{"formula": "baddeleyite-type HfO₂", "case": "complex formed by a H interstitial defect and W at the Hf position, charge -1, C1 symmetry", "xc": "HSE06 at r2SCAN's lattice", "bond length r(H–W) in the defect centre [Å]": 1.646}